Calculated properties

We ran r²SCAN on the 193Ir Mössbauer spectrum of Rh5IrPt4 (P4/mmm) and found that its isomer shift against Ir metal (Ir) is 0.56 mm/s.
When triclinic C<sub>10</sub>H<sub>7</sub>Br<sub>2</sub>NO<sub>2</sub> (P-1, triclinic) is calculated with r2SCAN+rVV10, the mean electron mass is 9.20 electron masses.
We ran HSE06 on K3CoH6 (Pnma) and found that its calculated band gap is 4.27 eV.
When triclinic C<sub>38</sub>H<sub>34</sub>N<sub>6</sub>O<sub>2</sub> (P-1, triclinic) is calculated with r2SCAN+rVV10, the nearest neighbours (H–O) is 0.98 Å, the nearest neighbours (C–H) is 1.08 Å, the nearest neighbours (C–N) is 1.17 Å and the nearest neighbours (C–C) is 1.37 Å.
We ran r²SCAN on Ca3Pd2Au7 (R-3m) and found that its mean Bader charge (Ca) is 1.45 e, its mean Bader charge (Pd) is -0.27 e and its mean Bader charge (Au) is -0.55 e.
We ran r²SCAN on the 193Ir Mössbauer parameters of orthorhombic La<sub>2</sub>NiIrGe<sub>4</sub> (Amm2, orthorhombic) and found that its isomer shift against Ir metal (Ir) is 0.31 mm/s.
When orthorhombic CaScIn (Pnma, orthorhombic) is calculated with r²SCAN, the absorption of a small sphere in water (400 to 700 nm) is 26 μm²/μm³ and the absorption of a small sphere in water (700 to 1350 nm) is 4.5 μm²/μm³.
We ran r2SCAN+U on cubic CePu<sub>2</sub>O<sub>4</sub> (Fd-3m, cubic) and found that its energy of formation is -3.33 eV per atom.